Simulation summary

We ran DFT-PBEsol on a substitutional Fe impurity at the Co site (Fe_Co) in PdPtCo2Si2 in P4mm, no. 99 (dopant: Fe, 25%) and found that its electronic density of states near the Fermi level (within about 0.4 eV) is 0.705 states/eV per atom, its spin polarization near the Fermi level is -46.58 %, its total magnetization of the cell is 3.191 μ_B and its maximum local spin moment is 1.969 μ_B. When Al4Cu in I4/mmm, no. 139 is calculated with DFT (LDA), the electronic density of states near the Fermi level (within about 0.4 eV) is 0.342 states/eV per atom.